DFT results

PW91 gives HfV2TiSi8 (space group #8) a density of states within about 0.4 eV of the Fermi energy of 0.466 states/eV per atom. rSCAN predicts that CoGe (space group R-3m) has a density of states within about 0.2 eV of the Fermi energy of 0.736 states/eV per atom, a Fermi-surface average of v_F of 3.778 10⁵ m/s, a spin polarization near E_F of -23.13 % and a max. atomic spin moment m_s of 0.613 Bohr magnetons. AM05 predicts that MnFeNi2 (space group #47) (+1% biaxial strain in the (001) plane) has a density of states within about 0.4 eV of the Fermi energy of 0.972 states/eV per atom and a max. atomic spin moment m_s of 2.887 Bohr magnetons. DFT (LDA) gives Sn2C3Si3 (space group #8) (+2.25% uniaxial strain along [001], other dimensions held) a density of states within about 0.2 eV of the Fermi energy of 0.152 states/eV per atom, an energy difference ΔE with respect to the unstrained lattice of 6.320 meV atom⁻¹ and a uniaxial stress (+ tensile, − compressive) of 5.660 GPa. HSE06@PBE predicts that HAlO2 (space group Pa-3) (+2.4% uniaxial strain along [001], other dimensions held) has a calculated minimum direct band gap of 7.062 eV. DFT-r2SCAN predicts that Cd2HgS2Se (space group #8) has a cell volume per atom of 26.7 Å3/atom. DFT-PBE gives RhAgCu4 (space group Cm) an E_form of 0.10 eV/atom. DFT-PBEsol gives B2 RuSi a density of states within about 0.2 eV of the Fermi energy of 0.116 states/eV per atom, a G_Hill of 120.5 GPa, an E_Hill of 315.9 GPa, a C11 of 539.9 GPa, a C12 of 147.7 GPa and a C44 of 86.02 GPa.